First-principles data

transition-state theory on RPBE//r2SCAN+rVV10 predicts that the reaction O-H* + O-Co(iPr-amd)* → (O)2Co* + HiPr-amd (later ligand exchange; following O-H* + Co(iPr-amd)2 → O-Co(iPr-amd)* + HiPr-amd; the grafted Co is bonded to one O of the surface; iPr-amd = N,N'-diisopropylacetamidinato) on amorphous SiO₂ with 4.1 OH groups per square nanometer (lateral cell area of 1.45 nm²) (remark: r2SCAN+rVV10 missed its lab check on barriers; a spin crossing wasn't calculated; may be largely strain; one patch of a glass that a learned potential made; the products lie above the transition state; the reference surface isn't in its lowest form) has a log10 k (s⁻¹) for barrier crossing from the initial state of the path, 100 °C of 11.9, a log10 k (s⁻¹) for barrier crossing from the initial state of the path, 200 °C of 12.0, a log10 k (s⁻¹) for barrier crossing from the initial state of the path, 300 °C of 12.1 and a log10 k (s⁻¹) for barrier crossing from the initial state of the path, 400 °C of 12.1.